Crystal & Symmetry & System & Theory & Remark & Result & expt. \\
\hline
KFeTe2 & C2/c, #15 & point defect Co_{Fe}, under +3% of biaxial strain in the (010) plane, 1 in 8 & MACE-MPA-0 (machine-learned potential) & - & substitution energy 0.13 eV & - \\
D019 Ni3Sn & - & (0001) surface plane, 4.2 Å film & GGA-PBE & doubtful: it includes the strain energy of another functional's geometry & surface energy 1.48 J/m2 & - \\
ordered Mg0.5Zn0.5O & R-3m, #166 & - & SevenNet-l3i5+D3(BJ) (machine-learned potential) & - & formation energy -2.10 eV/atom & - \\
NbW2MoSe8 & Pmm2, #25 & point defect Se_{W}⁰ (site 2 of 2), 24-atom cell & GGA-PBE & - & density of states within about 0.4 eV of the Fermi level 0.470 states/eV per atom & - \\
NdLaTe6 & Amm2, #38 & 2D slab, 1 layer & PBE+D3(BJ) & doubtful & cleavage energy 0.54 J/m2 & - \\
SnGe2N4 & I-42d, #122 & - & r²SCAN & - & shear modulus (Hill average) 80.42 GPa; Young's modulus (Hill average) 207.2 GPa; highest zone-centre vibration of the computed cell 831.9 cm⁻¹; Poisson's ratio (Hill average) 0.288; Vickers hardness (empirical estimate) 12.14 GPa; longitudinal speed of sound in a polycrystal 6.646 km/s & - \\
ZrSn3S8 & R-3m & P substituting for S (next to 3 Sn), 1 in 16 & BLYP & - & net spin moment of the cell 1 μB; largest spin moment on one atom 0.330 μB & - \\
ilmenite cadmium metastannate & - & - & GGA-PBEsol & doubtful & hole mass (harmonic mean over directions) 2.465 m_e & - \\
wurtzite zinc sulphide & P6_3mc, #186 & (10-10) surface plane, 9.8 Å film & GGA-PBEsol & - & electron affinity 3.70 eV & ZnS (cubic, F-43m): electron affinity 3.9 eV (298 K) \\
Bi2Te2S & R3m, #160 & 2D slab, 2 layers & PBE+D3 & doubtful & ionization potential 4.64 eV & - \\
Ti2NbAl9 & C2/m & Hg substituting for Al (site 1 of 4), 1 in 18 & optB88-vdW & doubtful: it includes the strain energy of another functional's geometry & substitution energy 1.54 eV & - \\
MgSnCdZnO4 & Pmmm, #47 & - & PBE+U & - & density of states within about 0.4 eV of the Fermi level 0.118 states/eV per atom & - \\
Ru4PdNi3Si4 & Pm, #6 & - & GGA-PBEsol & - & density of states within about 0.4 eV of the Fermi level 0.720 states/eV per atom & - \\
ordered In0.75Ga0.25Se0.5S0.5 & P3m1, #156 & point defect Zn_{Ga}, under -3% of biaxial strain in the (0001) plane, 1 in 4 & PBE+D3 & doubtful: it includes the strain energy of another functional's geometry & substitution energy 0.73 eV & - \\
face-centered cubic scandium & - & - & PET-OMat-S (machine-learned potential) & - & bulk modulus 49 GPa & Sc (P63/mmc): bulk modulus 57 GPa (293 K, adiabatic) \\
GaAlO3 & R-3, #148 & (0001) surface plane, 8.9 Å film & GGA-PBE & - & ionization potential 6.52 eV & - \\
ordered Zr0.5Ti0.5O2 & P2_1/m, #11 & (010) surface plane, 7.2 Å film & WC & - & ionization potential 6.94 eV & - \\
GeBi2Te4 & R-3m & - & r²SCAN & - & calculated smallest direct gap 0.749 eV & band gap 0.2 eV (0 K) \\
hafnium monocarbide & P6_3mc, #186 & - & HSEsol & - & calculated gap between filled and empty levels 0.095 eV & - \\
AlCu2InO4 & P-3m1 & (11-20) surface, 4.7 Å film & HSE & - & calculated band gap 1.46 eV & - \\
WRuO4 & Cmmm, #65 & - & GGA-PBE & doubtful: it includes the strain energy of another functional's geometry & formation energy -1.52 eV/atom & - \\
ordered W0.5Mo0.5SSe & P-3m1, #164 & point defect Bi_{W}, 1 in 6 & LDA & doubtful & net spin moment of the cell 0.259 μB; largest spin moment on one atom 0.070 μB & - \\
BiSb3Se6 & - & point defect V_{Se}⁰ (site 1 of 6) in a sheet, 20-atom cell, from the pure elements & GGA-PBEsol & - & formation energy 1.43 eV & - \\
L12 AlFe3 & - & (111) surface plane, 8.3 Å film & GGA-PBE & - & work function 4.81 eV & - \\
Cu3AgCl4 & P-43m & - & r2SCAN+D3(BJ) & doubtful: it includes the strain energy of another functional's geometry & formation energy -0.53 eV/atom & - \\
BaSrSbVO6 & Pm, #6 & - & GGA-PBEsol & - & density 4.985 g/cm³; mean distance to the nearest neighbour 1.988 Å; lattice constant a 3.917 Å; lattice constant b 6.191 Å; lattice constant c 7.045 Å; β of the conventional cell 105.7 ° & - \\
HfSn2Se6 & C2/m & sheet, 1 layer & HSE06@PBE & - & electron affinity 5.30 eV & - \\
CoNi2Si6 & I4/mmm & (100) surface, 3.8 Å film & GGA-PBE & - & surface energy 1.40 J/m2 & - \\
C15 SrIr2 & - & point defect Au_{Ir}, 1 in 16 & GGA-PBEsol & doubtful: it includes the strain energy of another functional's geometry & substitution energy -0.87 eV & - \\
AlIn2GaN4 & Pm & - & GGA-PBE & - & transverse speed of sound in a polycrystal 3.511 km/s; elastic Debye temperature 488.7 K & - \\
Al13Os4 & C2/m & - & GGA-PBEsol & - & density of states within about 0.4 eV of the Fermi level 0.253 states/eV per atom & - \\
CsRbZrF6 & P3m1, #156 & - & PW91 & - & volume 18.7 Å³/atom & - \\